Simulation summary

Formula & Space group & Method & Result \\
\hline
CsRb$_{2}$Sb$_{2}$Cl$_{9}$ & P-3m1, trigonal & r2SCAN+rVV10 & m$_{h}$ (∥ ab) 1.4 m_0; effective hole mass along the crystallographic c axis 0.44 m_0 \\
KTlTe & Pnma & r2SCAN+rVV10 & ΔE$_{f}$ -0.78 eV atom⁻¹ \\
C$_{8}$H$_{8}$Cl$_{2}$O$_{6}$ & P2$_{1}$/c, monoclinic & r2SCAN+rVV10 & E$_{hull}$ 159 meV atom⁻¹; atomisation energy per atom 4.81 eV atom⁻¹; D$_{calc}$ 1.83 g/cm³ \\
KCrUO6 & P21/c & r2SCAN+U & ΔE$_{f}$ -2.60 eV atom⁻¹ \\
Ba$_{3}$SrPd$_{8}$ & R3m, rhombohedral & DFT (r2SCAN) & real permittivity ε′ at 633 nm 4.3; ε$_{2}$ at 633 nm 24 \\
Sc$_{3}$Hf$_{3}$TiN$_{8}$ & R-3m, rhombohedral & DFT (r2SCAN) & n(N 2p) per atom summed over filled states 4.2; band center ε_2p − E$_{F}$ of occupied N states -3.92 eV \\
type-II clathrate RbNa$_{2}$Ge$_{17}$ & - & DFT (r2SCAN) & unscreened Drude plasma frequency ħω_p 2.77 eV; lowest plasmon energy ħω_pl 1.36 eV; optical transparency window width ΔE above the plasmon 0.00 eV; solar absorptance α$_{s}$ (opaque) 56 %; T$_{vis}$ of a 10 nm film 38 %; average interband ε₂ between 800 and 2500 nm 12 \\
MgCo(OH)$_{2}$Cl$_{2}$ & P3m1, trigonal & hybrid DFT (HSE06) & calculated bandgap energy 4.57 eV \\
CuVP$_{2}$S$_{6}$ & P1, triclinic & r2SCAN+rVV10 & mean Bader basin volume V$_{Bader}$ of Cu 14.8 Å³; mean Bader basin volume V$_{Bader}$ of V 10.3 Å³; mean Bader basin volume V$_{Bader}$ of P 11.1 Å³; mean Bader basin volume V$_{Bader}$ of S 25.3 Å³ \\
WPt$_{9}$In$_{2}$ & P4/mmm, tetragonal & DFT (r2SCAN) & n(W 5d) per atom summed over filled states 4.7; band center ε_5d − E$_{F}$ of occupied W states -4.24 eV; n(Pt 5d) per atom summed over filled states 9.0; band center ε_5d − E$_{F}$ of occupied Pt states -3.65 eV; n(In 5s) per atom summed over filled states 1.2; band center ε_5s − E$_{F}$ of occupied In states -6.66 eV \\
MnIr$_{2}$ & Pnma, orthorhombic & DFT (r2SCAN) & mean Bader basin volume V$_{Bader}$ of Mn 9.4 Å³; mean Bader basin volume V$_{Bader}$ of Ir 16.0 Å³ \\
Ba$_{2}$SnTe$_{4}$ & P2$_{1}$/m, monoclinic & r2SCAN+rVV10 & n(Ba 5p) per atom summed over filled states 6.0; centroid of the occupied Ba 5p PDOS (E$_{VBM}$ = 0) -13.45 eV; n(Sn 5s) per atom summed over filled states 1.3; centroid of the occupied Sn 5s PDOS (E$_{VBM}$ = 0) -8.18 eV; n(Sn 5p) per atom summed over filled states 2.4; n(Te 5s) per atom summed over filled states 1.8 \\
Ni$_{2}$PdPtGe$_{2}$ & P4mm, tetragonal & DFT (r2SCAN) & nickel electric field gradient (V$_{zz}$) 1.31 ×10²¹ V/m²; η of the EFG at Ni 0.35; magnitude of the Ni quadrupole coupling constant 5.12 MHz; position of the highest-frequency peak in the nickel NQR spectrum 2.61 MHz; palladium electric field gradient (V$_{zz}$) -3.67 ×10²¹ V/m²; η of the EFG at Pd 0.00 \\
Y$_{2}$C$_{2}$Te & C2/c, monoclinic & DFT (r2SCAN) & interband ε$_{2}$ at 3 eV 6.8; interband ε$_{2}$ at 5 eV 7.1 \\
Al(C$_{4}$O$_{4}$)(OH)·3H$_{2}$O & P-1, triclinic & r2SCAN+rVV10 & band gap pressure coefficient -54.3 meV/GPa; calculated derivative of the band gap with respect to ln V 1.20 eV; calculated rate of change of the minimum vertical gap with the natural logarithm of volume 1.21 eV; inverse volume compressibility 22.0 GPa \\
Zr$_{3}$TaS$_{8}$ & R-3m, rhombohedral & r2SCAN+rVV10 & interband ε$_{2}$ at 0.5 eV 2.9; interband ε$_{2}$ at 0.75 eV 0.62; interband ε$_{2}$ at 1 eV 0.08; interband ε$_{2}$ at 1.25 eV 0.02; interband ε$_{2}$ at 1.5 eV 0.29; interband ε$_{2}$ at 2 eV 5.1 \\
RbNiPaTe3 & P21/m & r2SCAN+rVV10 & shortest Ni–Te bond length 2.52 Å; shortest Pa–Te bond length 2.92 Å; shortest Rb–Te bond length 3.62 Å \\
Mn$_{2}$ZrSnO$_{6}$ & R3, rhombohedral & r2SCAN+U & n(Mn 3d) per atom summed over filled states 5.2; centroid of the occupied Mn 3d PDOS (E$_{VBM}$ = 0) -2.20 eV; n(Zr 4d) per atom summed over filled states 1.8; centroid of the occupied Zr 4d PDOS (E$_{VBM}$ = 0) -4.26 eV; n(Sn 5s) per atom summed over filled states 0.6; centroid of the occupied Sn 5s PDOS (E$_{VBM}$ = 0) -7.39 eV \\
CsNaLaCl$_{5}$ & C2/c, monoclinic & r2SCAN with spin–orbit coupling & spin-splitting energy ΔE (VB) 0.00 meV; VB spin-splitting coefficient α 0.00 eV Å; SOC-induced conduction-band spin splitting 0.00 meV; CB spin-splitting coefficient α 0.00 eV Å \\
YSc3Ni2 & C2/m & DFT (r2SCAN) & n(Y 4d) per atom summed over filled states 2.3; band center ε_4d − E$_{F}$ of occupied Y states -1.84 eV; n(Sc 3d) per atom summed over filled states 1.9; band center ε_3d − E$_{F}$ of occupied Sc states -1.48 eV; n(Ni 3d) per atom summed over filled states 8.8; band center ε_3d − E$_{F}$ of occupied Ni states -2.13 eV \\
YIn$_{2}$ & Imma, orthorhombic & DFT (r2SCAN) & unscreened Drude plasma frequency ħω_p 4.00 eV; minimum Drude plasma frequency over polarization directions 3.62 eV; lowest plasmon energy ħω_pl 12.47 eV; solar absorptance α$_{s}$ (opaque) 43 %; T$_{vis}$ of a 10 nm film 19 %; width of the hyperbolic frequency range 0.00 eV \\
Mg7(HPO4)4(PO4)2 & P-1 & DFT (r2SCAN) & elastic constant C$_{45}$ -2.7 GPa; elastic constant C$_{46}$ -3.1 GPa; elastic constant C$_{56}$ -1.9 GPa \\
C$_{14}$H$_{11}$NO$_{3}$S & P-1, triclinic & r2SCAN+rVV10 shifted to the HSE06 gap & static refractive index n(0) 1.83; ε$_{∞}$ 3.33; index of refraction n for 589 nm light 1.89; Δn (long-wavelength limit) 0.252; Δn at 589 nm 0.291; ν$_{d}$ 18 \\
Bi$_{2}$CrO$_{6}$ & Aea2, orthorhombic & DFT (r2SCAN) & ⟨q$_{Bader}$⟩(Bi) 2.04 e; ⟨q$_{Bader}$⟩(Cr) 2.20 e; ⟨q$_{Bader}$⟩(O) -1.05 e \\